Calculated properties

When PtZn2Ga in P63/mmc is calculated with r2SCAN+SOC, the density of states within about 0.2 eV of the Fermi level is 0.210 states/eV per atom.
When Au2In3Ag in R3m is calculated with HSE06 hybrid DFT, the density of states within about 0.2 eV of the Fermi level is 0.280 states/eV per atom.
We ran r2SCAN meta-GGA on FeMn2Ti3 in P4/mmm (-3% (001) biaxial strain) (remark: doubtful) and found that its density of states within about 0.2 eV of the Fermi level is 0.605 states/eV per atom, its spin polarisation near the Fermi level is -67.96 %, its largest spin moment on one atom is 1.625 μB, its energy relative to the unstrained cell is 16.15 meV/atom and its mean in-plane stress, positive in tension is -7.756 GPa.
When RhPdZnAl in P4mm (+3% uniaxial strain along [110], other dimensions held) is calculated with r2SCAN meta-GGA, the density of states within about 0.2 eV of the Fermi level is 0.283 states/eV per atom, the mean Fermi velocity is 6.407 10⁵ m/s, the energy relative to the unstrained cell is 11.24 meV/atom and the uniaxial stress, positive in tension is 8.395 GPa.
We ran HSE06 hybrid DFT on HgSn3S4 in Cmmm and found that its density of states within about 0.2 eV of the Fermi level is 0.095 states/eV per atom.
We ran AM05 on Ta3TiN2 in P3m1 and found that its density of states within about 0.2 eV of the Fermi level is 0.410 states/eV per atom.
When AgCu2 in P4/nmm is calculated with DFT (PBEsol), the density of states within about 0.2 eV of the Fermi level is 0.307 states/eV per atom, the Drude plasma energy (mean over directions) is 7.935 eV, the Drude plasma energy (in the basal plane) is 7.819 eV, the Drude plasma energy (along c) is 8.161 eV, the resistivity times mean free path, ρλ (mean over directions) is 8.346 10⁻¹⁶ Ω m² and the resistivity times mean free path, ρλ (in the basal plane) is 8.633 10⁻¹⁶ Ω m².
We ran DFT (PBEsol) on Al4BAs3Bi2 in R3m and found that its density of states within about 0.2 eV of the Fermi level is 0.100 states/eV per atom.